formula  symmetry  functional  result
Al3Rh2NiTi2Hf  Amm2, no. 38  r²SCAN  unscreened plasma energy of free electrons 1.59 eV; least unscreened plasma energy over polarisations 0.81 eV; lowest plasmon 16.59 eV; sunlight absorbed by an opaque piece 42 %; daylight through a 10 nm film 20 %; width of hyperbolic range 0.00 eV
VNbRa2O6  I4/mmm, no. 139  r²SCAN+U shifted to the HSE06 gap  refractive index at long wavelengths 2.25; electronic permittivity 5.06; refractive index at 589 nm 2.34; birefringence at long wavelengths 0.030; birefringence at 589 nm 0.037; onset of direct absorption at 1 per μm 3.40 eV
CuNiMg4La2  Amm2, no. 38  r²SCAN  electrons per atom (filled shells, La 5d) 2.9; band centre from the Fermi level (filled shells, La 5d) -1.69 eV; electrons per atom (filled shells, La 4f) 0.2; band centre from the Fermi level (filled shells, La 4f) -1.19 eV; electrons per atom (filled shells, Ni 3d) 9.0; band centre from the Fermi level (filled shells, Ni 3d) -1.67 eV
LaPdGe  P-6m2  r²SCAN  absorption of a small sphere in water (400 to 700 nm) 18 μm²/μm³; absorption of a small sphere in water (700 to 1350 nm) 7.3 μm²/μm³
La2Ni4CuSn3  P-4m2  r²SCAN  volume 19.4 Å³/atom
TlCsSeO3  P-3m1, no. 164  r²SCAN  hole mass (in the ab plane) 0.98 m_e; hole mass (along c) 10 m_e
Zn2CuCa3  Pnma, no. 62  r²SCAN  states at the Fermi level per eV per atom of its element (Ca 3d) 0.59; states at the Fermi level per eV per atom of its element (Cu 3d) 0.059; states at the Fermi level per eV per atom of its element (Zn 3d) 0.005
CoScAs2  P4/nmm, no. 129  r²SCAN  reflectance (450 nm) 50 %; reflectance (550 nm) 56 %; reflectance (633 nm) 60 %; reflectance (650 nm) 60 %
Co2P5O16  P2/c, no. 13  r²SCAN+U shifted to the HSE06 gap  refractive index at long wavelengths 2.02; electronic permittivity 4.07; refractive index at 589 nm 1.26; birefringence at long wavelengths 0.209; birefringence at 589 nm 1.236; onset of direct absorption at 1 per μm 1.35 eV
Ag2ZrSc  P4mm, no. 99  r²SCAN  computed band gap 0.00 eV
K2Rb3CsF6  C2/m, no. 12  r²SCAN  formation energy -2.87 eV/atom
Cs5I3Br2  C2/m  r²SCAN+rVV10  electron mass (at 5° from c) 0.37 m_e; electron mass (across that direction) 0.38 m_e
Zn3Rh  Pmmn, no. 59  r²SCAN  interband ε2 (0.5 eV) 57; interband ε2 (0.75 eV) 46; interband ε2 (1 eV) 29; interband ε2 (1.25 eV) 19; interband ε2 (1.5 eV) 17; interband ε2 (2 eV) 17
Ag4MgSb  C2/m, no. 12  r²SCAN  quadrupole coupling size (Sb) 169 MHz; highest NQR line (Sb) 49.6 MHz
C6H14Cl2N8Sn  P21/c  r²SCAN+rVV10  computed least direct gap with spin-orbit coupling 4.91 eV
In2Au8Sb  C2/m, no. 12  r²SCAN  mean Bader charge (Au) -0.29 e; mean Bader charge (In) 0.89 e; mean Bader charge (Sb) 0.57 e